{"compound": "gas-phase dissociative electron attachment e⁻ + GeCl2(OEt) → GeCl(OEt)⁻ + Cl", "method": "B2GP-PLYP-D3(BJ)//ωB97X-D3(BJ)", "remark": "not checked against measurements", "thermochemical threshold energy at 0 K [eV]": 1.05}
{"compound": "amorphous SiO2 bearing 4.1 OH groups per square nanometer", "system": "surface O atom (bonded to Si, and to Si of the adsorbate; 0.4 Å below the adsorbate-free surface's top heavy atom) beside the adsorbed product of the step O-H* + SiMe3(NC4H8) → O-SiMe2(NC4H8)* + CH4, adsorbed at a surface density of 0.69 × 10¹⁴ per cm²", "method": "PBEsol ΔSCF on r2SCAN+rVV10 geometries", "remark": "its lab check passed, but had no case like this; one small patch, and a learned potential made the glass; the surface is metastable, as it has a lower form; the product may have lower forms", "core-level O 1s binding energy (from the vacuum level of the adsorbate-free surface, calibrated to one measured line) [eV]": 537.81, "core-level O 1s binding-energy shift (relative to the substrate's own line) [eV]": -0.35}
{"compound": "isolated Li atom on defective free-standing ML 1T-TiS2 (one V_S, upper S sublayer)", "system": "transition-state structure for through-plane migration across the sheet", "method": "r2SCAN+rVV10", "height above the sheet's mid-plane [Å]": -0.42, "Bader charge of Li [e]": 0.83, "Hirshfeld moment of Li [μB]": 0.01, "net spin moment [μB]": 3, "shortest Li-S distance [Å]": 2.15, "shortest Li-Ti distance [Å]": 2.48}
{"compound": "the reaction Mo((CH3)3CN)2(N(CH3)2)2* → Mo((CH3)3CN)2(CH3NCH2)(N(CH3)2)* + H* on Mo(110) precovered with 3.4 C2H5 per nm²", "system": "1.75 nm² cell", "method": "harmonic transition-state theory on RPBE//rev-vdW-DF2", "remark": "the layer rearranges into a higher form than its reference, and a lower one may exist; may be too fast, as any rise to the separated fragments isn't counted", "log10 of the reaction probability per collision from the gas (300 °C, if the layer doesn't block it)": -42.6}